Calculated properties

barium phosphide (Ba₃P₂) (space group I-42d) | r2SCAN+rVV10 | bandgap pressure coefficient α_P: -34.0 meV/GPa | calculated bandgap volume deformation potential α_V: 1.06 eV | K: 31.2 GPa
C₅H₁₂AlN (space group P2₁/c) | r2SCAN+rVV10 | bandgap pressure coefficient α_P: -235 meV/GPa | calculated bandgap volume deformation potential α_V: 2.14 eV | calculated dE_g^dir/d ln V: 1.59 eV | K: 9.1 GPa
W₂LuLiO₈ (space group P2/c) | r2SCAN | bandgap pressure coefficient α_P: -4.5 meV/GPa | calculated bandgap volume deformation potential α_V: 0.45 eV | calculated dE_g^dir/d ln V: -0.46 eV | K: 101 GPa
MnZn₃O₄ (space group I-42m) | r2SCAN+U | bandgap pressure coefficient α_P: 2.4 meV/GPa | calculated bandgap volume deformation potential α_V: -0.34 eV | calculated dE_g^dir/d ln V: -0.34 eV | fractional change in magnetic moment per fractional change in volume: 0.03 | K: 142 GPa
Sr₄P₂IBr (space group R-3m) | r2SCAN+rVV10 | bandgap pressure coefficient α_P: -87.4 meV/GPa | calculated bandgap volume deformation potential α_V: 2.93 eV | calculated dE_g^dir/d ln V: 2.82 eV | K: 33.6 GPa
Mn2(PO4)F (space group C2/c) | r2SCAN+U | bandgap pressure coefficient α_P: 1.8 meV/GPa | calculated bandgap volume deformation potential α_V: -0.20 eV | calculated dE_g^dir/d ln V: -1.26 eV | fractional change in magnetic moment per fractional change in volume: 0.05 | K: 111 GPa
Ba3O2(AsO4) (space group Cmc21) | r2SCAN | bandgap pressure coefficient α_P: -9.8 meV/GPa | calculated bandgap volume deformation potential α_V: 0.48 eV | calculated dE_g^dir/d ln V: 0.58 eV | fractional change in magnetic moment per fractional change in volume: 0.11 | K: 48.9 GPa
praseodymium scandate (PrScO₃) (space group Pnma) | r2SCAN (remark: 4f levels left out) | bandgap pressure coefficient α_P: 12.8 meV/GPa | calculated bandgap volume deformation potential α_V: -2.19 eV | calculated dE_g^dir/d ln V: -2.19 eV | K: 172 GPa
RhBiTeO₆ (space group P-31c) | r2SCAN | bandgap pressure coefficient α_P: 11.9 meV/GPa | calculated bandgap volume deformation potential α_V: -1.75 eV | calculated dE_g^dir/d ln V: -2.76 eV | K: 147 GPa
magnesium indium selenide (MgIn₂Se₄) (space group P-42m) | r2SCAN+rVV10 | bandgap pressure coefficient α_P: 48.7 meV/GPa | calculated bandgap volume deformation potential α_V: -1.78 eV | calculated dE_g^dir/d ln V: -1.78 eV | K: 36.6 GPa
calciborite (CaB2O4) (space group Pccn) | r2SCAN | bandgap pressure coefficient α_P: 52.0 meV/GPa | calculated bandgap volume deformation potential α_V: -5.75 eV | K: 111 GPa
VGaMg₂N₄ (space group Pmn2₁) | r2SCAN | bandgap pressure coefficient α_P: 16.5 meV/GPa | calculated bandgap volume deformation potential α_V: -2.57 eV | calculated dE_g^dir/d ln V: -2.79 eV | K: 155 GPa
NiSnS₂O₈ (space group C2/m) | r2SCAN+U | bandgap pressure coefficient α_P: -0.3 meV/GPa | calculated bandgap volume deformation potential α_V: 0.02 eV | calculated dE_g^dir/d ln V: 0.05 eV | fractional change in magnetic moment per fractional change in volume: 0.00 | K: 56.3 GPa
TiBa₂Si₂O₈ (space group P4bm) | r2SCAN | bandgap pressure coefficient α_P: 27.6 meV/GPa | calculated bandgap volume deformation potential α_V: -2.28 eV | calculated dE_g^dir/d ln V: -2.33 eV | K: 82.6 GPa; vs measured: bulk modulus 77.6 GPa (fresnoite, 298 K, adiabatic)
C₈H₈AgN₃O₃ (space group P-1) | r2SCAN+rVV10 | bandgap pressure coefficient α_P: -9.4 meV/GPa | calculated bandgap volume deformation potential α_V: 0.18 eV | calculated dE_g^dir/d ln V: 0.18 eV | K: 19.5 GPa
Na3OBr (space group Pm-3m) | r2SCAN | bandgap pressure coefficient α_P: 95.1 meV/GPa | calculated bandgap volume deformation potential α_V: -3.43 eV | calculated dE_g^dir/d ln V: -3.43 eV | K: 36.1 GPa; vs measured: bulk modulus 58.6 GPa (cubic)
AlSe (space group R3m) | r2SCAN+rVV10 | bandgap pressure coefficient α_P: -179 meV/GPa | calculated bandgap volume deformation potential α_V: 4.59 eV | calculated dE_g^dir/d ln V: 0.16 eV | K: 25.7 GPa
Dy3CoGaSe7 (space group P63) | r2SCAN (remark: 4f levels left out; 4f moments left out) | bandgap pressure coefficient α_P: -41.3 meV/GPa | calculated bandgap volume deformation potential α_V: 2.35 eV | calculated dE_g^dir/d ln V: 2.34 eV | fractional change in magnetic moment per fractional change in volume: 0.18 | K: 56.9 GPa
Cr₂InCaO₈ (space group I-4m2) | r2SCAN+U | bandgap pressure coefficient α_P: -36.4 meV/GPa | calculated bandgap volume deformation potential α_V: 3.47 eV | calculated dE_g^dir/d ln V: 3.25 eV | fractional change in magnetic moment per fractional change in volume: 0.27 | K: 95.2 GPa
MgCaSrAsP (space group Cmc2₁) | r2SCAN+rVV10 | bandgap pressure coefficient α_P: -70.5 meV/GPa | calculated bandgap volume deformation potential α_V: 3.31 eV | calculated dE_g^dir/d ln V: 2.73 eV | K: 47.0 GPa
C₁₄H₂₈N₄O₁₈S₂V₂ (space group P-1) | r2SCAN+rVV10 | bandgap pressure coefficient α_P: -20.4 meV/GPa | calculated bandgap volume deformation potential α_V: 0.46 eV | calculated dE_g^dir/d ln V: 0.45 eV | K: 22.7 GPa
C12H19N5O2 (space group P-1) | r2SCAN+rVV10 | bandgap pressure coefficient α_P: -64.8 meV/GPa | calculated bandgap volume deformation potential α_V: 0.97 eV | calculated dE_g^dir/d ln V: 0.71 eV | K: 14.9 GPa
La4FeGa3O12 (space group P-1) | r2SCAN+U | bandgap pressure coefficient α_P: -3.0 meV/GPa | calculated bandgap volume deformation potential α_V: 0.53 eV | fractional change in magnetic moment per fractional change in volume: 0.03 | K: 177 GPa
C₆H₃N₂SBr (space group P-1) | r2SCAN+rVV10 | bandgap pressure coefficient α_P: -94.7 meV/GPa | calculated bandgap volume deformation potential α_V: 1.13 eV | calculated dE_g^dir/d ln V: 1.01 eV | K: 11.9 GPa
Co₂K₃F₇ (space group C2) | r2SCAN+U | bandgap pressure coefficient α_P: -13.8 meV/GPa | calculated bandgap volume deformation potential α_V: 0.86 eV | calculated dE_g^dir/d ln V: 0.84 eV | fractional change in magnetic moment per fractional change in volume: 0.05 | K: 62.3 GPa
C₈H₁₀Ag₂N₆O₄S (space group C2/c) | r2SCAN+rVV10 | bandgap pressure coefficient α_P: -30.3 meV/GPa | calculated bandgap volume deformation potential α_V: 0.84 eV | calculated dE_g^dir/d ln V: 0.71 eV | K: 27.6 GPa
Mn₂Fe₃TiP₆O₂₄ (space group P1) | r2SCAN+U | bandgap pressure coefficient α_P: 13.8 meV/GPa | calculated bandgap volume deformation potential α_V: -1.78 eV | calculated dE_g^dir/d ln V: -1.56 eV | fractional change in magnetic moment per fractional change in volume: 0.15 | K: 129 GPa
chalcopyrite AgInSe2 (space group I-42d) | r2SCAN+rVV10 | bandgap pressure coefficient α_P: 19.8 meV/GPa | calculated bandgap volume deformation potential α_V: -1.07 eV | calculated dE_g^dir/d ln V: -1.07 eV | K: 54.2 GPa; vs measured: pressure slope of the gap 27 meV/GPa (300 K, absorption), bulk modulus 42 GPa (chalcopyrite)
Li2B2O4(OH)4 (space group P21/c) | r2SCAN+rVV10 | bandgap pressure coefficient α_P: -0.2 meV/GPa | calculated bandgap volume deformation potential α_V: 0.01 eV | calculated dE_g^dir/d ln V: -0.02 eV | K: 40.3 GPa
Mo₆Fe₆LaSr₁₁O₃₆ (space group P1) | r2SCAN+U | bandgap pressure coefficient α_P: -17.9 meV/GPa | calculated bandgap volume deformation potential α_V: 2.97 eV | calculated dE_g^dir/d ln V: 2.63 eV | fractional change in magnetic moment per fractional change in volume: 0.17 | K: 166 GPa
PdRb₂Te₂ (space group Immm) | r2SCAN+rVV10 | bandgap pressure coefficient α_P: -22.6 meV/GPa | calculated bandgap volume deformation potential α_V: 0.56 eV | calculated dE_g^dir/d ln V: -0.92 eV | K: 25.0 GPa
Rb₂SeOF₄ (space group Cmcm) | r2SCAN | bandgap pressure coefficient α_P: 44.6 meV/GPa | calculated bandgap volume deformation potential α_V: -1.12 eV | calculated dE_g^dir/d ln V: -1.06 eV | K: 25.0 GPa